DFT results

When NbTaO5 [P2_1/m] (+3.38% [010]/[100] shear strain) is calculated with DFT-PBE, the average nearest-neighbor distance is 1.881 angstrom, the shortest Ta–neighbor distance in the first coordination shell is 1.843 angstrom and the longest Ta–neighbour distance in the first coordination sphere is 2.218 angstrom.

When Cd4SSe2Te [P3m1] (under biaxial strain of +2% in the (0001) plane, other dimensions fixed) is calculated with Stillinger-Weber (force field) (remark: without LO-TO splitting), the highest-frequency Γ mode without LO–TO splitting is 339 1/cm.

When Au4LaNaO8 [I-4] is calculated with PBE+D3 (remark: doubtful: it includes the strain energy of another functional's geometry), the ΔE_f is -1.01 eV per atom.

We ran DFT-PBEsol on K6SiTe [Pmmm] and found that its mean density of states in a window of roughly ±0.2 eV centred on E_F is 0.504 states/eV per atom.